First-principles data

SevenNet-0 (machine-learned potential) run on LiGaS2 (No. 122) (remark: without LO-TO splitting) finished: highest optical phonon frequency at Γ = 325 1/cm
Stillinger-Weber (force field) run on Zn5Se3Te2 (Imm2) (remark: without LO-TO splitting) finished: highest optical phonon frequency at Γ = 326 1/cm